crystal  case  theory  remark  result
reaction Mo(N(CH3)2)2* → Mo(N(CH3)2)* + N(CH3)2* on Si-terminated Mo3Si(110)  -  harmonic transition-state theory on r²SCAN+rVV10//rev-vdW-DF2  the same calculation in rev-vdW-DF2 missed its lab check on barriers  log10 of the forward rate constant in s⁻¹ (200 °C) 6.5; log10 of the forward rate constant in s⁻¹ (300 °C) 7.9; log10 of the forward rate constant in s⁻¹ (400 °C) 8.9; log10 of the backward rate constant in s⁻¹ (300 °C, per site at unit coverages) 11.2
dissociation of Si2H6* into SiH3SiH2* and H* on Si-terminated hexagonal MoSi2(10-11)  -  harmonic transition-state theory on optB88-vdW//rev-vdW-DF2  the same calculation in rev-vdW-DF2 missed its lab check on barriers; the saddle is mainly another motion than the bond's breaking  log10 of the forward rate constant in s⁻¹ (200 °C) 9.3; log10 of the forward rate constant in s⁻¹ (300 °C) 9.7; log10 of the forward rate constant in s⁻¹ (400 °C) 10.1; log10 of the reaction probability per collision from the gas (300 °C) -1.4
CH2CCH2* + O* → CH2CCH* + OH* on Ir(211)  -  harmonic transition-state theory on optB88-vdW//rev-vdW-DF2  the same calculation in rev-vdW-DF2 missed its lab check on barriers  log10 of the forward rate constant in s⁻¹ (200 °C, per site at unit coverages) -3.9; log10 of the forward rate constant in s⁻¹ (300 °C, per site at unit coverages) -0.8; log10 of the forward rate constant in s⁻¹ (400 °C, per site at unit coverages) 1.4; log10 of the backward rate constant in s⁻¹ (300 °C, per site at unit coverages) -1.4
the reaction SiHF* → SiH* + F* on Mo(321)  -  harmonic transition-state theory on rev-vdW-DF2  this method missed its lab check on barriers  log10 of the forward rate constant in s⁻¹ (200 °C) 8.1; log10 of the forward rate constant in s⁻¹ (300 °C) 8.9; log10 of the forward rate constant in s⁻¹ (400 °C) 9.4; log10 of the backward rate constant in s⁻¹ (300 °C, per site at unit coverages) 4.3
scission of surface-bound TiH(NH) into surface-bound TiH and NH on the N/Ti termination of TiN(100)  -  harmonic transition-state theory on RPBE//rev-vdW-DF2  -  log10 of the forward rate constant in s⁻¹ (200 °C) -12.0; log10 of the forward rate constant in s⁻¹ (300 °C) -7.7; log10 of the forward rate constant in s⁻¹ (400 °C) -4.7; log10 of the backward rate constant in s⁻¹ (300 °C, per site at unit coverages) 10.9
surface reaction CNH2_ads → CNH_ads + H_ads on single-crystal Ru(10-11)  -  harmonic transition-state theory on optB88-vdW//rev-vdW-DF2  the same calculation in rev-vdW-DF2 missed its lab check on barriers  log10 of the forward rate constant in s⁻¹ (200 °C) 2.5; log10 of the forward rate constant in s⁻¹ (300 °C) 4.5; log10 of the forward rate constant in s⁻¹ (400 °C) 5.9; log10 of the backward rate constant in s⁻¹ (300 °C, per site at unit coverages) 1.9
dissociation of adsorbed CH3CH2CH2 into CH3CHCH2* and H* on Si-terminated NiSi2(111)  -  harmonic transition-state theory on RPBE//rev-vdW-DF2  -  log10 of the forward rate constant in s⁻¹ (200 °C) -3.3; log10 of the forward rate constant in s⁻¹ (300 °C) -0.5; log10 of the forward rate constant in s⁻¹ (400 °C) 1.5; log10 of the backward rate constant in s⁻¹ (300 °C, per site at unit coverages) 5.8
the reaction Al(N(CH3)2)2(acac)* → Al(N(CH3)2)(acac)* + N(CH3)2* on Al/Sc-terminated Al3Sc(111)  acac: acetylacetonate  harmonic transition-state theory on RPBE//rev-vdW-DF2  the reactant is unbound in this method, so this means little  log10 of the forward rate constant in s⁻¹ (200 °C) 9.4; log10 of the forward rate constant in s⁻¹ (300 °C) 10.1; log10 of the forward rate constant in s⁻¹ (400 °C) 10.6
BHOC(CH3)(CHC(CH3)(O))* → acac* + BH* on Co(0001)  acac: acetylacetonate  harmonic transition-state theory on r²SCAN+rVV10//rev-vdW-DF2  the same calculation in rev-vdW-DF2 missed its lab check on barriers  log10 of the forward rate constant in s⁻¹ (200 °C) 1.6; log10 of the forward rate constant in s⁻¹ (300 °C) 3.6; log10 of the forward rate constant in s⁻¹ (400 °C) 5.1; log10 of the backward rate constant in s⁻¹ (300 °C, per site at unit coverages) 7.5
dissociation of adsorbed CH3I into CH3* and I* on Al-terminated Al3Ta(110)  -  harmonic transition-state theory on optB88-vdW//rev-vdW-DF2  the same calculation in rev-vdW-DF2 missed its lab check on barriers  log10 of the forward rate constant in s⁻¹ (200 °C) 7.6; log10 of the forward rate constant in s⁻¹ (300 °C) 8.5; log10 of the forward rate constant in s⁻¹ (400 °C) 9.1; log10 of the backward rate constant in s⁻¹ (300 °C, per site at unit coverages) -6.7; log10 of the reaction probability per collision from the gas (300 °C) -2.3
the reaction SiH2Cl2* → SiHCl2* + H* on Cu(111)  -  harmonic transition-state theory on optB88-vdW//rev-vdW-DF2  the same calculation in rev-vdW-DF2 missed its lab check on barriers  log10 of the forward rate constant in s⁻¹ (200 °C) 13.0; log10 of the forward rate constant in s⁻¹ (300 °C) 13.0; log10 of the forward rate constant in s⁻¹ (400 °C) 13.1; log10 of the backward rate constant in s⁻¹ (300 °C, per site at unit coverages) 9.2; log10 of the reaction probability per collision from the gas (300 °C) -0.4
the reaction CH3OH* + Cl* → CH3O* + HCl* on W(110)  -  harmonic transition-state theory on rev-vdW-DF2  this method missed its lab check on barriers  log10 of the forward rate constant in s⁻¹ (200 °C, per site at unit coverages) 0.8; log10 of the forward rate constant in s⁻¹ (300 °C, per site at unit coverages) 3.2; log10 of the forward rate constant in s⁻¹ (400 °C, per site at unit coverages) 4.9; log10 of the backward rate constant in s⁻¹ (300 °C, per site at unit coverages) 9.4